Computed values

Crystal, System, Method, Remark, Result
"thermal ALD of CuAl2 on Al/Cu-terminated θ-CuAl2(101) from Cu(acac)2, then Al(C2H5)3", "doses: 10 Pa for 2 s then 100 Pa for 10 s, with 5 s purges, acac: acetylacetonate", a mean-field microkinetic model on RPBE//rev-vdW-DF2 (worse than guessing on published processes), "this model missed its lab check; growth from the precursor alone may be false; the precursor already loosens a ligand as it lands; the model has no sink for the precursor's carbon, so any that stays limits growth; saturation is unsure, as dense layers rebuild the surface; no growth of CuAl2, with solid C favoured; that may be false, as this functional puts deposition too far uphill", net Al growth per cycle (200 °C) 0.00 atoms/nm²; net Cu growth per cycle (200 °C) 0.00 atoms/nm²
RuAl deposition on RuAl(110) (Al/Ru termination) by two-step thermal ALD with Ru(CO)5 dosed before AlH3(N(CH3)3), "doses: 10 Pa for 2 s then 100 Pa for 10 s, with 5 s purges", a mean-field microkinetic model on r2SCAN+rVV10//rev-vdW-DF2 (worse than guessing on published processes), "this model missed its lab check; growth from the precursor alone may be false; the model has no sink for the precursor's carbon, so any that stays limits growth; the slab's lower magnetic state isn't used; the cycles deposit an excess of the co-reactant's metal, with solid Al2O3 favoured; the co-reactant alone keeps depositing its own metal", net Al growth per cycle (100 °C) 2.1e+06 atoms/nm²; net Ru growth per cycle (100 °C) 0.00 atoms/nm²